First-principles data

Within r2SCAN+rVV10, NH2 on the GaN(0001) surface with three F atoms per four top-layer Ga (adsorbed without dissociation, 0.95/nm²) (remark: the slab has an unscreened polarization field; a bond of the surface opens) is found to have a surface deformation energy of 0.52 eV, a deformation energy of the adsorbate of 0.12 eV, an interaction energy between the deformed adsorbate and the deformed surface of -2.74 eV, a dispersion component of the adsorption energy from the nonlocal correlation functional of -0.13 eV, a ΔZPVE upon adsorption of 0.15 eV and a maximum adsorbate vibrational wavenumber (harmonic approximation) of 3525 1/cm.

HBr/α-quartz SiO2(10-10) with 7.6 vicinal Si–OH groups per nm² (adsorbed without dissociation, 0.76/nm²) was studied in r2SCAN+rVV10, where its surface deformation energy equals 0.18 eV, its deformation energy of the adsorbate equals 0.05 eV, its interaction energy between the deformed adsorbate and the deformed surface equals -0.59 eV, its dispersion component of the adsorption energy from the nonlocal correlation functional equals -0.12 eV, its ΔZPVE upon adsorption equals 0.05 eV and its maximum adsorbate vibrational wavenumber (harmonic approximation) equals 1937 1/cm.

Within r2SCAN+rVV10, the DMATMS/Cu(110) adsorption system with a bare substrate surface (adsorbed without dissociation, 0.93/nm²) is found to have a surface deformation energy of 0.09 eV, a deformation energy of the adsorbate of 0.19 eV, an interaction energy between the deformed adsorbate and the deformed surface of -1.57 eV and a dispersion component of the adsorption energy from the nonlocal correlation functional of -0.62 eV.

adsorbed NH2 on fluorinated monoclinic-phase ZrO2(001) with a bridging F density of 7.5 nm⁻² (adsorbed without dissociation, 0.93/nm²) was studied in r2SCAN+rVV10, where its surface deformation energy equals 0.18 eV, its deformation energy of the adsorbate equals 0.04 eV, its interaction energy between the deformed adsorbate and the deformed surface equals -1.48 eV, its dispersion component of the adsorption energy from the nonlocal correlation functional equals -0.14 eV, its ΔZPVE upon adsorption equals 0.12 eV and its maximum adsorbate vibrational wavenumber (harmonic approximation) equals 3520 1/cm.